{"compound": "amorphous SiO2 with 4.1 OH per nm²", "system": "reaction O-H* + MoOF4 → O-MoOF3* + HF at a full inhibitor layer of bis(dimethylamino)dimethylsilane (bound by SiMe2(NMe2)2 + H* → SiC4H12N* + C2H7N; 2.1 per nm²), 1.45 nm² cell", "method": "optB88-vdW//r²SCAN+rVV10", "remark": "not checked against measurements; one patch of a glass that a learned potential made; the slab has a lower form", "TS energy relative to separated reactants [eV]": 0.11, "ΔE‡ (from the adsorbed state) [eV]": 1.17, "change in transition-state energy on inhibition, inhibited minus uninhibited, most favourable site on each surface [eV]": 0.65, "reaction energy from the separated reactants to the adsorbed products [eV]": -0.06, "overall energy change of reaction from isolated reactants to isolated products [eV]": 0.10}
{"compound": "clean (111) facet of Cu", "system": "reaction Hf(NEtMe)4 → Hf(NEtMe)3* + NEtMe* (Hf(NEtMe)4 = tetrakis(ethylmethylamido)hafnium) at a full inhibitor layer of 3-hexyne (bound by hexyne → C6H9* + ½ H2; 2.7 per nm²), less one molecule per cell,, 1.48 nm² supercell", "method": "optB88-vdW//r²SCAN+rVV10", "remark": "not checked against measurements; the inhibitors move aside, over an unknown barrier", "TS energy relative to separated reactants [eV]": 0.87, "ΔE‡ (from the adsorbed state) [eV]": 2.19, "change in transition-state energy on inhibition, inhibited minus uninhibited, most favourable site on each surface [eV]": 1.97, "reaction energy from the separated reactants to the adsorbed products [eV]": 0.19}